Simulation summary

With DFT-HSE06, we obtain for an O-vacancy defect near the Hf0.5Zr0.5O2(100) (orthorhombic)/SiO2 (amorphous) interface (3.0 Å into the orthorhombic Hf0.5Zr0.5O2 from interface 2, at a site bonded to 2 Hf + 1 Zr) (remark: one site in one model; this method missed its lab check) a vertical level above valence band of orthorhombic Hf0.5Zr0.5O2 (charge +2 to +1) of 5.29 eV, a relaxation energy after the vertical transition from charge +2 to +1 of 1.07 eV, a vertical level above valence band of orthorhombic Hf0.5Zr0.5O2 (charge +1 to +2) of 2.95 eV, a relaxation energy after the vertical transition from charge +1 to +2 of 1.27 eV and a configuration-coordinate difference ΔQ between the +2 and +1 charge states of 4.0 amu^½ Å.